Computed values

Tin at the bismuth position in tetragonal NdBi2O4I (P4/mmm) was studied in r2SCAN with HSE06 band edges, where its zero-phonon line (ZPL) for hole capture at q = -1 equals 1.28 eV, its dFC (hole capture, initial charge state -1) equals 0.69 eV, its ⟨ħω⟩ (h⁺ capture, initial q = -1) equals 40 meV, its lower-bound Huang-Rhys factor for capture of a hole by the defect with charge -1 equals 17.3, its ΔEb (classical, nonradiative hole capture, q = -1) equals 0.12 eV and its luminescence peak if a centre of charge -1 captures a hole radiatively equals 0.58 eV.
Within r²SCAN, the complex formed by the fluorine interstitial and fluorine at the oxygen position in monoclinic ZrO2 (remark: F_O–F_i can rearrange into a lower defect) is found to have a (+/0) charge transition level above the VBM of 0.05 eV and a (0/-) charge transition level above the VBM of 4.29 eV.
Within r2SCAN+rVV10 with HSE06 band edges, cubic ordered Hg0.25Cd0.75Se (P-43m) is found to have a p-type Fermi-level pinning energy relative to the valence band maximum of -0.10 eV and an n-type doping limit below the CBM of -0.62 eV.
Within r²SCAN, Co in dilute solid solution in cubic Al3TiN4 (Pm-3m) (remark: it replaces Al; with a chemical potential of -2.23 eV for the replaced atom) is found to have an E_sol relative to the pure solute element of -1.24 eV.
Within r²SCAN, the (100) facet of cubic MgPd2Cu (Fm-3m) (2 Pd termination above MgCu) is found to have an E_vac − EF of 4.41 eV.
Within r2SCAN with HSE06 band edges, yttrium on the vanadium site in zircon-type YVO4 is found to have a (4+/2+) charge transition level above the VBM of 0.69 eV, a (4+/2+) charge transition level below the CBM of 3.80 eV, a (2+/+) charge transition level above the VBM of 1.45 eV and a (2+/+) charge transition level below the CBM of 3.04 eV.
Within r²SCAN, the (10-10) facet of hexagonal LaGa2 (P6/mmm) (half a layer of La termination above Ga) is found to have an E_vac − EF of 2.64 eV.
Magnesium on the tin site in orthorhombic Mg2SnS4 (Pnma) was studied in DD-RSH-CAM, where its (3+/2+) charge transition level above the VBM equals 0.29 eV, its (3+/2+) charge transition level below the CBM equals 3.59 eV, its (2+/0) charge transition level above the VBM equals 1.53 eV, its (2+/0) charge transition level below the CBM equals 2.35 eV, its (0/2-) charge transition level above the VBM equals 1.70 eV and its (0/2-) charge transition level below the CBM equals 2.19 eV.
Within r²SCAN, a neutral Mg vacancy in MgZn3Se4 (P-43m) (Mg-rich) is found to have a net moment change of 0.0 Bohr magnetons.
The (102) facet of tetragonal Ag4Cu3F10 (I4/mmm) (CuF2 termination above AgF, AgF, CuF2 and AgF) was studied in r²SCAN, where its E_vac − EF equals 5.51 eV.
Nitrogen at the oxygen position in tetragonal Sn3O4 (P42/mbc) (Wyckoff position 8h (0.1, 0.62, 0)) was studied in r2SCAN with HSE06 band edges (remark: further charges may be stable), where its (0/-) charge transition level above the VBM equals 0.69 eV and its (0/-) charge transition level below the CBM equals 1.67 eV.
The (10-10) facet of trigonal Fe2Co3Ge (P-3m1) (CoGe termination above FeCo) was studied in r²SCAN, where its E_vac − EF equals 4.43 eV.
beta-Ni2P2O7 was studied in r2SCAN+U, where its shortest P–O bond length equals 1.52 Å and its shortest Ni–O bond length equals 2.03 Å.
The (0001) surface of CaC6 (R-3m) (ending in Ca over 6 C and, on the other side, ending in 6 C over Ca) was studied in r²SCAN, where its average surface energy equals 0.42 J/m^2 and its isotropic part of the mean tensile surface stress equals 2.3 N/m.
Within r²SCAN, a neutral missing germanium atom in orthorhombic FeGaGe (Fddd) (Ge-rich chemical potentials) is found to have a defect formation energy without geometry optimisation of 1.28 eV and a net moment change of 0.7 Bohr magnetons.
The (01-15) facet of rhombohedral Hf2Al4C5 (R-3m) (Al termination above 2 C) was studied in r²SCAN, where its vertical relaxation of surface aluminum (negative towards the centre of the slab) equals -0.22 Å.